At the transition-state theory on optB88-vdW//r2SCAN+rVV10 level, butylamine adsorbed on bare Cu(111) (0.88 nm² cell) (remark: not checked against measurements) shows a molecular desorption activation energy from the local Arrhenius slope at 250 °C of 1.00 eV, a log10 of the molecular desorption rate constant in s⁻¹ at 150 °C of 5.5, a log10 of the molecular desorption rate constant in s⁻¹ at 250 °C of 7.8, a log10 of the molecular desorption rate constant in s⁻¹ at 350 °C of 9.3 and a log10 of the molecular desorption rate constant in s⁻¹ at 450 °C of 10.4.
According to LDA, polar orthorhombic ZrO2 (space group 29) with cation-site Nd at 6.25% and compensating O vacancies on 1.56% of the O sublattice (zero stress, single Zr30Nd2O63 SQS, single domain, axis 1 ∥ long axis, axis 3 ∥ P (fluorite reference)) (remark: not checked against measurements) has a piezoelectric constant e33 of -1.87 C/m2, a piezoelectric constant e31 of -0.98 C/m2, a piezoelectric constant e32 of -1.73 C/m2, a piezoelectric constant e15 of -0.14 C/m2 and a piezoelectric constant e24 of 0.76 C/m2.
At the r2SCAN-D4//ωB97X-D3(BJ) level, the gas-phase dissociative ionization e⁻ + SiH2Et → SiH2⁺ + C2H5 + 2 e⁻ (remark: not checked against measurements) shows a thermochemical onset at 0 K of 11.59 eV.
At the LDA level, magnesium- and hafnium-codoped wurtzite GaN, with 12.5% and 12.5% of cation sites occupied, respectively (fully relaxed Ga36Mg6Hf6N48 supercell, one special quasi-random structure) (remark: not checked against measurements) shows a vL along c at constant D of 6.75 km/s.
At the PBEsol level, the exchange of a host Al atom with a neighboring Al vacancy in Al2 Lu1 (space group Fd-3m) (d = 2.72 Å, Δ(x, y, z) = (0.25, 0, 0.25) in fractional coordinates) (remark: not checked against measurements) shows an energy barrier Eb of 0.69 eV.
At the PBEsol level, HfN (space group Fm-3m) (in shear on (001) along [110], other stresses relaxed) (remark: the same calculation in r2SCAN missed its lab check) shows an ideal shear strength (first maximum of the true stress) of 31.1 GPa.
At the ωB97M-V//ωB97X-D3(BJ) level, gaseous Mo(O)Et (name: ethyloxomolybdenum) shows a Mo 5s character of the orbital vacated on vertical ionization of 39 %, a Mo 4d character of the orbital vacated on vertical ionization of 33 %, an O 2p character of the orbital vacated on vertical ionization of 16 %, a fraction of the vertically ionized orbital outside the occupied free-atom shells of 9 % and a r_rms of the orbital vacated on vertical ionisation of 1.7 Å.
At the HSE06 on r2SCAN geometries level, an O atom (bonded to 1 In and 2 Ga at 1.85 to 2.08 Å) in amorphous InGaZnO4 cooled from the melt at 270 K/ps (quenched sample no. 8, free of defects) (remark: such values missed their lab check; a learned potential made the glass) shows a ¹⁷O quadrupole coupling C_Q (eQV_zz/h) of 5.77 MHz.
According to r2SCAN+rVV10, pseudomorphic Pd on Ta(110) (1 monolayer) has a work function, φ of 4.15 eV, a shortest distance between the first layer and substrate Ta atoms of 2.65 Å, a first-layer Bader charge per atom of -0.51 e, a surface-layer spin moment per atom, magnitude, from Hirshfeld analysis of 0.00 μB and a top-layer d-band center, εd − EF of -2.50 eV.
At the PBEsol ΔSCF on r2SCAN+rVV10 geometries level, a surface Ru atom (bonded to 6 Al and 4 Ru, and to Si of the adsorbate; 0.1 Å above the adsorbate-free surface's top heavy atom; one of 2 alike) beside reacted SiCl2 (split into ClSi (on Al and Ru) and Cl (on Al and Ru)) on clean (110)-oriented RuAl surface (θ = 1.00 nm⁻²) (remark: its lab check passed, but had no case like this; other products may be lower) shows a Ru 3d5/2 core-level shift with respect to the substrate line of 0.13 eV.
At the DD-r2SCAN level, interstitial F next to interstitial O in diamond cubic Si (space group Fd-3m) (in its lowest form at each charge) shows a lowest principal value of the defect elastic dipole, q = -1, Fermi energy at the valence-band maximum (expansion positive) of 2.6 eV, a P2 (principal elastic dipole components ordered P1 ≤ P2 ≤ P3, positive = expansive), q = -1, EF = E_VBM of 5.2 eV and a largest elastic dipole eigenvalue at charge -1, Fermi energy at the valence-band maximum (positive if the lattice expands) of 18.8 eV.
According to scalar-relativistic LDA, a pair of neutral Ni and Mo atoms in vacuum (b = 0 trajectory on the lowest electronic state found, as a function of relative translational energy) (remark: not checked against measurements) has a minimum interatomic separation R_min in a collision at 1 eV of 1.597 Å, a minimum interatomic separation R_min in a collision at 3 eV of 1.535 Å, a minimum interatomic separation R_min in a collision at 10 eV of 1.404 Å, a minimum interatomic separation R_min in a collision at 30 eV of 1.231 Å, a minimum interatomic separation R_min in a collision at 100 eV of 1.008 Å and a minimum interatomic separation R_min in a collision at 300 eV of 0.801 Å.
According to r2SCAN+rVV10, one Kr atom in BPSG oxide with atomic ratios B/Si = 3/14 and P/Si = 2/14 (simulation cell Si28B6P4O75) (at rest in the lowest-energy site of one cell, centered 3.09 Å from the nearest atom of the pristine glass, shortest contact Kr–O 3.23 Å) (remark: the glass is a bond-switching model) has a highest harmonic eigenfrequency of the guest with the glass immobilised of 80 cm-1, a guest harm. vib. freq. (2nd highest, glass fixed) of 50 cm-1 and a rigid-host harmonic frequency ω of guest mode 3 (in descending order of frequency) of 40 cm-1.
At the r2SCAN+rVV10 on rescaled rev-vdW-DF2 geometries level, interstitial N in the subsurface of Al/Ir-terminated IrAl(110) (2.0 N nm⁻², minimum-energy subsurface site no deeper than 2.15 Å) (remark: the same calculation in rev-vdW-DF2 missed its lab check on pure metals) shows a solution energy of nitrogen with respect to gaseous NH3 less 3/2 H2 (exothermic negative) of 3.42 eV and an energy difference ΔE with respect to N at the surface adsorption site of 2.25 eV.
At the detailed balance with unit sticking on rev-vdW-DF2 level, the CH3NH2/W(110) adsorption system (remark: this method missed its lab check on binding energies) shows a common logarithm of the desorption rate coefficient k_des in s⁻¹ at 200 °C of 2.7, a common logarithm of the desorption rate coefficient k_des in s⁻¹ at 300 °C of 5.0 and a common logarithm of the desorption rate coefficient k_des in s⁻¹ at 400 °C of 6.7.
According to r2SCAN, H(i)–V(N) in wurtzite AlN (charge +2, C3v symmetry, atom: the defect's H, with 3 Al as neighbours) (remark: the H fills the vacancy) has a maximum eigenvalue of the atom's 3×3 on-site Hessian block (all other atoms frozen) of 3.13 eV/Å², a self-force constant along the middle principal axis with the rest of the lattice frozen of 3.10 eV/Å², an on-site IFC (softest axis, other atoms fixed) of 2.69 eV/Å² and a H − D isotopic difference in harmonic zero-point vibrational energy (ZPVE) of 48 meV.
At the r2SCAN+rVV10 level, InP(110) + 1.4 Cl/nm² (adsorbed on the bare surface) (cell area 1.47 nm²) (remark: from a provisional projection) shows an initial mean ICOHP of intact In–P backbonds, surface In later bonded to 1 added Cl of -4.89 eV and a ⟨ICOHP⟩ of intact In–P backbonds, after modification, surface In with 1 added Cl of -4.26 eV.
According to rev-vdW-DF2, the band of the symmetric C-H stretch of CH3 bonded to C (3 modes per cell) at the reacting site after the step O-H* + Hf(NEtMe)4 → O-Hf(NEtMe)3* + HNEtMe on dimerized Ge(100)-(2×1) slab with one Ge–OH and one Ge–H bond per dimer (all Ge–OH on the same side of the row) (simulation cell of 1.3 nm²) (remark: the product may have lower forms) has a harmonic vibrational frequency (intensity-weighted average) of 2930 cm-1.
According to r2SCAN, Si-doped InGaZnO4 (R3m, 25% of Ga sites substituted, 3.1×10²¹ cm⁻³) (crystalline, Ga and Zn in distinct layers, ordered neutral dopants, lattice constants fixed at pristine r2SCAN values, SOC neglected) (remark: the same calculation in HSE06 missed its lab check) has a computed Δ(EC − EV) on doping for the host-like band edges of 0.003 eV.
According to CCSD(T)//ωB97X-D3(BJ), the gas-phase dissociation SiH2(SMe) → SiH(SMe) + H (remark: not checked against measurements) has a bond dissociation energy at 0 K of 2.21 eV.
According to r2SCAN on r2SCAN+rVV10 geometries, an isolated slab with 2 metal-atom layers built from bulk P42/nmc ZrO2 in the (101) orientation (indexing cell 3.6 Å × 3.6 Å × 5.2 Å, H2O uptake of 4 per 45 Å² per side) (remark: not checked against measurements) has an energy with respect to the bulk monoclinic (P21/c) phase and isolated H2O at 0 K of -170.1 meV per cation and a ΔE_bulk of the parent phase relative to the m-phase (P21/c) of 79.8 meV per cation.
According to scalar-relativistic CCSD(T), an isolated pair of neutral Zn and W atoms (lowest electronic state found, relative to the separate atoms) (remark: not checked against measurements; lacks spin-orbit coupling, which matters here; less sure, as one determinant describes the pair poorly) has an interaction energy at a separation of 1.6 Å of 12.54 eV.
At the HSE06 on r2SCAN geometries level, an In atom (neighbours O at 2.07, 2.10 and 2.14 Å; nearest metal Zn at 2.90 Å; 1.77 Å from the defect) with the most spin in its sphere at an O vacancy (charge +1; the missing O was bonded to 2 In and 2 Zn; nearest metals In at 1.8 Å, Zn at 2.3 Å, Zn at 2.6 Å, In at 2.6 Å and Zn at 3.3 Å) in amorphous InZnO_x (In/Zn = 2/1) (remark: a learned potential made the glass; it may ionize in a larger cell; this form is never the stable one in HSE06) shows a site-projected s spin magnetisation (PAW sphere) of 0.159 electrons, a p-electron spin moment of the atom within its PAW sphere of 0.080 electrons and an atomic d spin population ρd within the PAW radius of 0.007 electrons.
At the DLPNO-CCSD(T)/CBS//B3LYP-D4 plus ωB97M-V/SMD solvation level, the Si–H oxidation reaction between SiH2F-H and CH3C(O)OOH in water (stepwise oxidative pathway, 1 M etchant, 3 added explicit waters) (remark: this method missed its lab check) shows a ΔG‡ at 25 °C (maximum rise in G from the reactants or any prior minimum) of 90.4 kJ mol⁻¹ and a base-10 logarithm of the per-bond Eyring rate in s⁻¹ at 25 °C and an etchant concentration of 1 mol L⁻¹ of -3.1.